{"compound": "rutile tin(IV) oxide", "space_group": "P4_2/mnm, No. 136", "system": "H_i-Zn_Sn pair, charge 0, spin 1/2, about C1 symmetry, nucleus: Sn with 6 O at 1.99 to 2.16 Å, 2.16 Å from the atom with the most spin", "method": "DD-PBE0 on HSE06 geometries", "remark": "the isotropic part lacks core polarization", "isotropic ¹¹⁹Sn hyperfine coupling a [MHz]": 128, "axial ¹¹⁹Sn hyperfine coupling b (A∥ = a + 2b) [MHz]": 6.40}